Computed values

| Compound | Space group | Functional | Remark | Conduction-band effective mass [m0] |
|---|---|---|---|---|
| orthorhombic Al₄B₄N₇As | Pmm2 | r2SCAN+rVV10 | doubtful | 1.57 |
| CaBaO4 | P21/c | r2SCAN+D4 | - | 0.85 |